{"compound": "dried a-SiO2 substrate with strained Si exposed at the surface and free OH at 1.4 groups/nm²", "system": "reaction aniline → NHPh* + H* (by N-H scission, opening one of the surface's Si-O bonds), lateral cell area 1.45 nm², under 10 Pa of gas", "method": "transition-state theory on HSE06-D3(BJ)//r2SCAN+rVV10", "remark": "r2SCAN+rVV10 missed its lab check on sticking probabilities; one patch of a glass that a learned potential made; the slab has a lower form", "Arrhenius activation energy of the reaction from the adsorbed state (250 °C) [eV]": 0.61, "log10 of the rate constant of the reaction from the adsorbed state in s⁻¹ (250 °C)": 7.2, "log10 of the reverse rate constant in s⁻¹ (250 °C)": 4.0, "log10 of the forward rate per site in s⁻¹, ignoring the reverse reaction (250 °C)": 4.4}
{"compound": "a-Si3N4 surface bearing 4.3 NH2 groups and 4.3 NH groups per nm²", "system": "reaction [CHO2]* + Mo(CO)6 → [CHO2]Mo(CO)5* + CO at a full inhibitor layer of HCOOH (bound by HCOOH + NH2* → CHO2* + NH3; 4.3 per nm²), less one molecule per cell,, lateral cell area 1.16 nm², under 10 Pa of gas", "method": "transition-state theory on r2SCAN+rVV10", "remark": "not checked against measurements; its edge-sharing tetrahedra may be unusually reactive; one patch of a glass that a learned potential made; the slab has a lower form; with estimated vibrations", "Arrhenius activation energy of the reaction from the adsorbed state (250 °C) [eV]": 1.26, "log10 of the prefactor of the reaction from the adsorbed state in s⁻¹ (250 °C)": 13.3, "log10 of the rate constant of the reaction from the adsorbed state in s⁻¹ (250 °C)": 1.1, "log10 of the reverse rate constant in s⁻¹ (250 °C)": 7.5, "Arrhenius activation energy of desorption of the gaseous product (250 °C) [eV]": 0.15, "log10 of the prefactor of desorption of the gaseous product in s⁻¹ (250 °C)": 14.4}
{"compound": "clean tungsten (110) surface", "system": "reaction Mo(NtBu)2(NMe2)2 → Mo(NtBu)2(NMe2)* + NMe2* (Mo(NtBu)2(NMe2)2 = bis(tert-butylimido)bis(dimethylamido)molybdenum) at a full inhibitor layer of bis(dimethylamino)dimethylsilane (bound by SiMe2(NMe2)2 → SiC4H12N* + C2H6N*; 1.3 per nm²), lateral cell area 1.48 nm², under 10 Pa of gas", "method": "transition-state theory on rev-vdW-DF2//r2SCAN+rVV10", "remark": "not checked against measurements; the inhibitors move aside, over an unknown barrier; with estimated vibrations", "Arrhenius activation energy of the reaction from the adsorbed state (250 °C) [eV]": 3.32, "log10 of the rate constant of the reaction from the adsorbed state in s⁻¹ (250 °C)": -22.7, "log10 of the reaction probability per collision (250 °C)": -37.2}
{"compound": "clean ruthenium (0001) surface", "system": "reaction Ru(EtCp)(NC4H4) → C11H12NRu* + H* (by C-H scission; Ru(EtCp)(NC4H4) = (ethylcyclopentadienyl)(pyrrolyl)ruthenium) at a full inhibitor layer of butanethiol (bound by BuSH → C4H9S* + ½ H2; 5.7 per nm²), less one molecule per cell,, lateral cell area 1.57 nm², under 10 Pa of gas", "method": "transition-state theory on rev-vdW-DF2//r2SCAN+rVV10", "remark": "not checked against measurements; an unconfirmed saddle; with estimated vibrations", "Arrhenius activation energy of the reaction from the adsorbed state (250 °C) [eV]": 1.23, "log10 of the rate constant of the reaction from the adsorbed state in s⁻¹ (250 °C)": 0.8, "log10 of the reverse rate constant in s⁻¹ (250 °C)": 4.5, "log10 of the reaction probability per collision (250 °C)": -12.8}
{"compound": "amorphous Al2O3 with 7.2 OH/nm²", "system": "reaction Mo(C6H6)2 → Mo(C6H6)* + C6H6, lateral cell area 1.11 nm², under 10 Pa of gas", "method": "transition-state theory on rev-vdW-DF2//r2SCAN+rVV10", "remark": "this method missed its lab check on sticking probabilities; a higher saddle may lie on the way; a lower path may exist; an upper limit; one patch of a glass that a learned potential made; the slab has a lower form", "Arrhenius activation energy of the reaction from the adsorbed state (250 °C) [eV]": 1.81, "log10 of the rate constant of the reaction from the adsorbed state in s⁻¹ (250 °C)": -3.9}
{"compound": "amorphous HfO2 with 6.7 OH/nm²", "system": "reaction O-H* + HfCpCl3 → O-HfCl3* + CpH (HfCpCl3 = trichloro(cyclopentadienyl)hafnium) at a full inhibitor layer of bis(dimethylamino)dimethylsilane (bound by SiMe2(NMe2)2 + H* → SiC4H12N* + C2H7N; 1.7 per nm²), less one molecule per cell,, lateral cell area 1.19 nm², under 10 Pa of gas", "method": "transition-state theory on rev-vdW-DF2//r2SCAN+rVV10", "remark": "not checked against measurements; a higher saddle may lie on the way; an unconfirmed saddle; one patch of a glass that a learned potential made; other bonds change too; with estimated vibrations", "Arrhenius activation energy of the reaction from the adsorbed state (250 °C) [eV]": 0.46, "log10 of the rate constant of the reaction from the adsorbed state in s⁻¹ (250 °C)": 8.6, "log10 of the reaction probability per collision (250 °C)": -2.5}
{"compound": "amorphous TiO2 with 4.1 OH per nm²", "system": "reaction O-H* + HfCl4 → O-HfCl3* + HCl at a full inhibitor layer of acetic acid (bound by AcOH + OH* → C2H3O2* + H2O; 4.1 per nm²), less one molecule per cell,, 1.46 nm² cell, gas at 10 Pa", "method": "transition-state theory on r2SCAN+rVV10", "remark": "not checked against measurements; one patch of a glass that a learned potential made; with estimated vibrations", "Arrhenius activation energy of the reaction from the adsorbed state (250 °C) [eV]": 0.56, "log10 of the prefactor of the reaction from the adsorbed state in s⁻¹ (250 °C)": 13.1, "log10 of the rate constant of the reaction from the adsorbed state in s⁻¹ (250 °C)": 7.7, "log10 of the reverse rate constant in s⁻¹ (250 °C)": 12.4, "Arrhenius activation energy of desorption of the gaseous product (250 °C) [eV]": 0.29, "log10 of the prefactor of desorption of the gaseous product in s⁻¹ (250 °C)": 15.8}
{"compound": "clean (100) surface of TiN", "system": "reaction HfCl4 → HfCl3* + Cl* at a full inhibitor layer of bis(dimethylamino)dimethylsilane (bound by SiMe2(NMe2)2 → SiC4H12N* + C2H6N*; 1.1 per nm²), lateral cell area 1.78 nm², under 10 Pa of gas", "method": "transition-state theory on r2SCAN+rVV10", "remark": "not checked against measurements; its electronic state is in doubt; with estimated vibrations", "Arrhenius activation energy of the reaction from the adsorbed state (250 °C) [eV]": 0.71, "log10 of the prefactor of the reaction from the adsorbed state in s⁻¹ (250 °C)": 13.1, "log10 of the rate constant of the reaction from the adsorbed state in s⁻¹ (250 °C)": 6.3, "log10 of the forward rate per site in s⁻¹, ignoring the reverse reaction (250 °C)": 4.1}